Formula; Symmetry; System; Theory; Remark; E_form [eV atom⁻¹]
ordered Ba0.75Ca0.25O; Pm-3m, No. 221; -; SCAN+rVV10; -; -2.9
Nb2WMo2S10; Cm, No. 8; sheet, thickness 1 layer; r2SCAN+D3(BJ)-ATM; -; -1.1
Ag3VSe4; P-43m, No. 215; -; PBEsol; -; -0.3
RhZnSn; F-43m, No. 216; -; PBEsol; -; -0.3
LaFeSi2; Cmcm, No. 63; -; MACE-MPA-0 (machine-learned potential); -; -0.7
Cu6Se3SCl4; R3, No. 146; -; r²SCAN; -; -0.3
MgRh2Bi4; R-3m, No. 166; -; r²SCAN; -; -0.2
L21 VNi2Al; -; -; mBEEF; doubtful: it includes the strain energy of another functional's geometry; -0.5
Pd5Zn4Al; P4/mmm, No. 123; -; PBEsol; -; -0.6
In3Ga2As2Sb3; I-4m2, No. 119; -; r²SCAN; -; -0.3
HfNiRu5Zn; Amm2, No. 38; -; MACE-MPA-0 (machine-learned potential); -; 0.0
Mg2Cd2ZnTe5; I-4m2, No. 119; -; r2SCAN-L; doubtful: it includes the strain energy of another functional's geometry; -0.7